First-principles data

According to DFT-r2SCAN, a free-standing 0.39 nm thick (101) film of ditantalum silicide [I4/mcm, No. 140] (6 atomic layers thick, terminated on each side by Ta 0.34 Å above the next Si plane before relaxation, current in the [1-1-1] direction at 300 K) (remark: not checked against measurements) has a ballistic conductance normalised to width of 2.34 G₀/nm, a ballistic electrical conductance divided by cross-section area of 0.463 ×10¹⁵ S/m², a specific ballistic conductance (G/A) divided by its bulk value of 1.01 and a (σ/τ)/(σ/τ)_bulk at equal constant τ of 0.697. According to rev-vdW-DF2, CH2CHCCH on Al-terminated NiAl(100) has a minimum adsorbate–surface C–Al distance of 2.04 Å, an internal C-H bond length of the adsorbate of 1.10 Å and a longest C–C bond in the adsorbed species of 1.51 Å.